free-standing (010) slab of polar orthorhombic (Pca21) Hf0.5Zr0.5O2 with 6 cation layers, polar c axis, alternating Hf and Zr planes, under +3% biaxial strain, clean surfaces by HSE06 on r2SCAN+rVV10 geometries (remark: not checked against measurements; the k-mesh can miss a band edge) → ionisation energy I (mean of top and bottom faces) 8.13 eV, mean electron affinity of the two faces 3.07 eV, calculated band gap (counting any surface states) 5.06 eV
a free-standing (101) film of 5 cation layers cut from tetragonal (P42/nmc) HfO2, indexed on a 3.6 × 3.6 × 5.2 Å cell, at -1.5% biaxial strain, bare by r2SCAN+rVV10 (remark: the same calculation in HSE06 missed its lab check; the k-mesh can miss a band edge) → depth of the bulk valence band maximum below the average of the two surface vacuum levels 7.76 eV
free-standing (001) slab of polar orthorhombic (Pca21) ZrO2 with 6 cation layers, in-plane lattice biaxially strained by -1.5%, c is the polar axis, negative face decorated with H⁺ and positive face with OH⁻, each at 1 per 26 Å² by HSE06 on r2SCAN+rVV10 geometries (remark: not checked against measurements; sensitive to the arrangement of H; the k-mesh can miss a band edge) → IE (positive polar face) 6.97 eV, IP (P⁻ surface) 7.39 eV, electron affinity E_vac − E_C on the side with positive bound polarization charge 2.43 eV, E_vac − E_CBM at the negative polar face 2.85 eV, calculated band gap (counting any surface states) 4.55 eV
free-standing β-Ga2O3 (010) slab (C2/m phase) with 5 cation layers, indices in the a, b, c = 12.2, 3.0, 5.8 Å setting, adsorbate-free by one-shot HSE06 on r2SCAN+rVV10 orbitals and geometries (remark: not checked against measurements; it may have no barrier to the lower form; only metastable; the k-mesh can miss a band edge) → ionisation potential referenced to the higher of the two faces' vacuum levels 7.99 eV, IE (lower-E_vac face) 7.23 eV, electron affinity of the surface with the higher vacuum level 4.99 eV, electron affinity (EA) on the lower-vacuum-level side 4.22 eV, calculated band gap (counting any surface states) 3.01 eV
free-standing (110) film of 8 cation layers cut from zinc blende (F-43m) GaN, indices in the a, b, c = 4.5, 4.5, 4.5 Å setting, adsorbate-free by one-shot HSE06 on r2SCAN+rVV10 orbitals and geometries (remark: not checked against measurements; the k-mesh can miss a band edge) → ionisation energy I (mean of top and bottom faces) 6.59 eV, mean electron affinity of the two faces 3.79 eV, calculated band gap (counting any surface states) 2.80 eV
a free-standing (101) film of 6 cation layers cut from rutile (P42/mnm) TiO2, 2×1 cell, with 1 NH3 taken up on each face per 50 Å² cell by r2SCAN+rVV10 (remark: not checked against measurements; sensitive to the arrangement of H; the k-mesh can miss a band edge) → ionisation energy I (mean of top and bottom faces) 5.70 eV, mean electron affinity of the two faces 3.29 eV, calculated band gap (counting any surface states) 2.42 eV